Simulation summary

When Hf9C8O2 (R-3m, rhombohedral) is calculated with PBEsol, the total magnetic moment per atom is 0.0 μB/atom. We ran r2SCAN+rVV10 on Ba3SiO (Pnma, orthorhombic) and found that its shear modulus of elasticity is 23 GPa and its modulus of elasticity is 59 GPa. When the (101) surface of BaPbS4 (I4) is calculated with r2SCAN, the surface energy per unit area is 0.4 J/m^2. When Ti2Mo2GeC3 (P63/mmc, hexagonal) is calculated with r2SCAN, the total magnetic moment per atom is 0.0 μB/atom. When ZrPtGa (P-62c, hexagonal) is calculated with r2SCAN, the crystal density is 11.23 g cm⁻³, the energy above the convex hull of competing phases is -86 meV per atom, the E_coh per atom is 5.82 eV atom⁻¹ and the density of states at the Fermi energy is 0.36 per eV per atom. We ran r2SCAN+D4 on CuAl2O3(OH) (Pmn21) and found that its volume per atom is 9 Å3/atom. We ran AMSET in r2SCAN on TlCu14In7Ga6O28 (P-3, trigonal) (temperature: 300, carriers: electrons, doping: 19) and found that its electron mobility at 300 K (AMSET) is 94 cm²/(V s), its n-type Seebeck coefficient S (10¹⁹ cm⁻³, 300 K, AMSET) is -196 μV K⁻¹ and its (S²σ)_max (n-type, T = 300 K, AMSET) is 5.1 μW/(cm K²). We ran r2SCAN on Ni7Ge (Fm-3m, cubic) and found that its total magnetic moment per atom is 0.5 μB/atom. When MnSiAs2O6 (P-1, triclinic) (compare: mixture) is calculated with LDA against the same mixture relaxed again, the energy above the competing phase assemblage in the local-density approximation is 15 meV per atom. When W7ReSi4 (P4mm, tetragonal) is calculated with r2SCAN, the volume per atom is 15 Å3/atom. We ran r2SCAN on the (10-10) surface of La5Th3Ge6 (R3) and found that its surface energy per unit area is 1.1 J/m^2. We ran r2SCAN+U on Sr8MgV3O16 (C2/m, monoclinic) and found that its bulk elastic modulus is 127 GPa. We ran DD-r2SCANH with spin-orbit coupling on tetragonal As2O5 and found that its calculated band gap E_g is 5.3 eV. When NiV2O6 (C2/m, monoclinic) is calculated with r2SCAN+U (remark: the magnetic order is undecided), the total magnetic moment per atom is 0.0 μB/atom. We ran G0W0@r2SCAN on Cd2ZnGaSbTe3 (Pmn21, orthorhombic) (start: r²SCAN) and found that its minimum direct G0W0 band gap (r2SCAN starting point) is 1.45 eV and its E_g,dir − E_g (G0W0 on r2SCAN) is 0.00 eV. We ran r2SCAN on PtSi (I4/mmm, tetragonal) and found that its shear modulus of elasticity is 34.7 GPa and its modulus of elasticity is 95.9 GPa.